Computed values

According to r²SCAN+rVV10, a top Zn atom (originally bonded to 5 F) carrying 2 OiPr (the surface has 2 F fewer) on ZnF$_2$ (110) (simulation cell with a 1.65 nm² cross-section parallel to the surface) (remark: a state may be metastable) has a Bader charge on Zn of 1.44 e, a Q$_{Bader}$(ligands, total) of -1.14 e, a displacement of the Zn atom away from the surface of 0.09 Å, a shortest Zn–surface bond length of 1.99 Å and a remaining back-bond count of the Zn atom to the surface of 3.